crystal & space group & theory & remark & photon energy hν at the 1 per micron onset of direct absorption [eV] & calculated absorption onset energy minus bandgap [eV] & photon energy hν at the 10 per micron onset of direct absorption [eV] & α_direct at λ = 589 nm [per μm] & ideal solar cell efficiency for a 0.5 μm thick absorber with direct absorption only [%] \\
\hline
AcHCl2 & P21/m & r2SCAN shifted to the HSE06 gap & - & 5.63 & 0.37 & 5.71 & 0.00 & 0.0 \\
TlGeF5 & C2/c & r2SCAN shifted to the HSE06 gap & - & 5.97 & 0.34 & 6.22 & 0.00 & 0.0 \\
K2NpF6 & Immm & r2SCAN shifted to the HSE06 gap & - & 4.45 & 0.46 & 7.29 & 0.00 & 0.0 \\
Cs3Pb2(CO3)3I & C2/m & r2SCAN shifted to the HSE06 gap + spin-orbit coupling & - & 4.11 & 0.13 & 4.23 & 0.00 & 0.0 \\
Rb2GdDyO4 & P-3m1 & r2SCAN shifted to the HSE06 gap & 4f levels left out & 5.36 & 0.17 & 5.67 & 0.00 & 0.0 \\
KAuCl2 & R-3m & r2SCAN+rVV10 shifted to the HSE06 gap & - & 5.62 & 0.65 & 6.03 & 0.00 & 0.0 \\
Fr4PdSi2O7 & P-1 & r2SCAN shifted to the HSE06 gap & - & 4.27 & 0.34 & 5.18 & 0.00 & 0.0 \\
Ga2O3 & Cmc2_1 & r2SCAN shifted to the HSE06 gap & - & 4.43 & 0.08 & 5.36 & 0.00 & 0.0 \\